First-principles data

compound, space group, system, method, remark, result
amorphous 3:2:1 indium-gallium-zinc oxide, -, "Ga atom (with a share of the trapped electrons; neighbours O at 1.90, 1.92 and 2.12 Å; nearest metal Zn at 2.34 Å; 1.74 Å from the defect) at an O vacancy (charge 0; the missing O was bonded to 1 In, 1 Ga and 2 Zn; nearest metals Ga at 1.7 Å, Zn at 2.0 Å, In at 2.4 Å, Zn at 2.5 Å and Ga at 3.2 Å)", r2SCAN ΔSCF, not checked against measurements; a learned potential made the glass, Ga 2p XPS binding energy shift vs. the mean over Ga atoms in the defect-free film -0.56 eV
zinc-blende GaAs, F-43m, "As on Ga's site next to B on Ga's site, charge +2, atom: Ga with 4 As at 2.43 to 2.50 Å, 3.9 Å from the defect", HSE06 ΔSCF on r2SCAN geometries, "such values missed their lab check, which had only other elements; one k-point can split like atoms by about 0.3 eV", Ga 2p core-level shift (CLS) referenced to the ideal bulk crystal 0.53 eV
"gallium zinc oxide (amorphous, 1 Ga per 5 Zn)", -, "Ga atom (neighbours O at 1.81, 1.83 and 1.86 Å; H at 1.64 Å; nearest metal Zn at 2.88 Å; 1.64 Å from the defect) at an O vacancy holding two H (charge +2; as one H on metal and a hydroxyl; the missing O was bonded to 1 Ga and 3 Zn; nearest metals Ga at 1.7 Å, Zn at 2.1 Å, Zn at 2.1 Å, Zn at 2.3 Å and Zn at 3.4 Å)", LAK ΔSCF on r2SCAN geometries, "not checked against measurements; a learned potential made the glass; without the cell's charged background, about 0.2 eV higher per unit of positive charge", Ga 2p XPS binding energy shift vs. the mean over Ga atoms in the defect-free film 0.14 eV
amorphous HfO2/amorphous InGaZn4O7 heterostructure, -, Ga atom (bonded to 3 O at 1.84 to 1.97 Å; 1.5 Å from the defect's centre; 3.8 Å into the amorphous InGaZn4O7 from the interface) at an O vacancy (charge 0; 2.7 Å into the amorphous InGaZn4O7 from the interface) in a stack, HSE06 ΔSCF, atoms' shifts narrowly missed their lab check; one small model of the interface, Ga 2p core-level shift relative to the same atom in the defect-free structure -0.35 eV
amorphous 2:3:1 indium-gallium-zinc oxide, -, "Ga atom (neighbours O at 1.81, 1.84, 1.87 and 1.89 Å; nearest metal Ga at 2.92 Å; 2.33 Å from the defect) at an O vacancy (charge +2; the missing O was bonded to 1 In, 2 Ga and 1 Zn; nearest metals Zn at 2.2 Å, Ga at 2.3 Å, Ga at 2.3 Å, In at 2.5 Å and Ga at 3.3 Å)", r2SCAN ΔSCF, "not checked against measurements; a learned potential made the glass; includes a lasting rearrangement of the glass; without the cell's charged background, about 0.2 eV higher per unit of positive charge", Ga 2p XPS binding energy shift vs. the mean over Ga atoms in the defect-free film 0.81 eV
amorphous 1:2:1 indium-gallium-zinc oxide, -, "Ga atom (with a share of the trapped electrons; neighbours O at 1.88, 1.90 and 1.93 Å; nearest metal In at 2.70 Å; 1.42 Å from the defect) at an O vacancy (charge 0; the missing O was bonded to 1 In and 3 Ga; nearest metals Ga at 1.4 Å, In at 2.0 Å, Ga at 2.3 Å, Ga at 2.6 Å and Ga at 3.5 Å)", r2SCAN ΔSCF, not checked against measurements; a learned potential made the glass, Ga 2p XPS binding energy shift vs. the mean over Ga atoms in the defect-free film -0.23 eV
diamond cubic silicon, -, "substitutional gallium neighboring substitutional platinum, charge -1, atom: Ga with 3 Si at 2.39 to 2.41 Å and 1 Pt at 2.49 Å, part of the defect", PBEsol ΔSCF on r2SCAN geometries, "such values missed their lab check, which had only other elements; the ground state's spin is unsure; one k-point can split like atoms by about 0.3 eV", Ga 2p core-level binding energy shift relative to substitutional Ga on the Si site in charge state -1 0.29 eV
SiO2-covered GaN(1-100), -, Ga atom (bonded to 3 N at 1.93 to 1.96 Å; 1.9 Å from the defect's centre; 4.4 Å into the GaN from the interface) (the lower in binding energy of 2 such) at an N vacancy (charge +1; 3.4 Å into the GaN from the interface) in a stack, PBEsol ΔSCF on HSE06 geometries, atoms' shifts narrowly missed their lab check; one small model of the interface, "Ga 2p core-level shift relative to the same atom in the defect-free structure 0.43 eV; Ga 2p core-level shift in the initial-state approximation, with respect to the same atom in the absence of the defect 0.84 eV; final-state contribution to the Ga 2p core-level shift relative to the same atom without the defect -0.41 eV"